r2SCAN meta-GGA run on Mo3N2 (space group R-3m) finished: energy of formation = -0.4 eV/atom
r2SCAN meta-GGA run on GaSi3C3N (space group Pm) finished: energy of formation = -0.4 eV/atom